First-principles data

ZrIrGe (space group No. 62) by r2SCAN → rms Fermi velocity 3.08 10⁵ m/s, largest plasma frequency divided by the smallest 1.33
Ta2GeC (space group No. 194) by r2SCAN → rms Fermi velocity 6.48 10⁵ m/s
Y5AlGe2 (space group No. 40) by r2SCAN → rms Fermi velocity 1.41 10⁵ m/s
Ba2IrB (space group No. 64) by r2SCAN → rms Fermi velocity 2.46 10⁵ m/s
Ba3PbN (space group No. 123) by r2SCAN → rms Fermi velocity 4.18 10⁵ m/s
FeNi3N (space group No. 221) by r2SCAN → rms Fermi velocity 2.23 10⁵ m/s, difference in squared plasma frequency (majority spin minus minority spin) 0.8 eV²
LuNi2B (space group No. 180) by r2SCAN → rms Fermi velocity 2.58 10⁵ m/s
MnCoCuGe2 (space group No. 51) by r2SCAN → rms Fermi velocity 3.94 10⁵ m/s
Mn2PdH (space group No. 119) by r2SCAN → rms Fermi velocity 5.14 10⁵ m/s, difference in squared plasma frequency (majority spin minus minority spin) 6.2 eV²
LuSc3Sn3 (space group No. 161) by r2SCAN → rms Fermi velocity 1.85 10⁵ m/s
Nb4NiGa (space group No. 124) by r2SCAN → rms Fermi velocity 2.20 10⁵ m/s
Ru2VGa (space group No. 63) by r2SCAN → rms Fermi velocity 2.18 10⁵ m/s
Cu2MnSb (space group No. 166) by r2SCAN → rms Fermi velocity 6.47 10⁵ m/s
YCoAl2 (space group No. 63) by r2SCAN → rms Fermi velocity 3.46 10⁵ m/s
RbRhP (space group P4/nmm) by r2SCAN → rms Fermi velocity 4.42 10⁵ m/s, difference between the maximum and minimum plasma frequencies (r2SCAN) 2.75 eV
Fe3Si (space group Fm-3m) by r2SCAN → rms Fermi velocity 4.95 10⁵ m/s, difference in squared plasma frequency (majority spin minus minority spin) 21.2 eV²
dhcp FeH (space group P63/mmc) by r2SCAN → rms Fermi velocity 3.85 10⁵ m/s, difference in squared plasma frequency (majority spin minus minority spin) 11.9 eV²
ThCoP (space group Pnma) by r2SCAN → rms Fermi velocity 2.96 10⁵ m/s
Pd2FeSn (space group No. 225) by r2SCAN → rms Fermi velocity 6.48 10⁵ m/s, difference in squared plasma frequency (majority spin minus minority spin) 25.3 eV²
TaNiP2 (space group No. 62) by r2SCAN → rms Fermi velocity 3.41 10⁵ m/s
Mn2GaAl (space group No. 139) by r2SCAN → rms Fermi velocity 4.64 10⁵ m/s
Ta3AlC2 (space group P63/mmc) by r2SCAN → rms Fermi velocity 4.83 10⁵ m/s
YPdGe2 (space group No. 71) by r2SCAN → rms Fermi velocity 5.31 10⁵ m/s
Ti2Pd3Pt3 (space group No. 194) by r2SCAN → rms Fermi velocity 2.56 10⁵ m/s